First-principles data

r²SCAN run on Au3NiIn2 (space group P3m1) finished: average DOS within approximately ±0.2 eV of the Fermi level = 0.392 states/eV per atom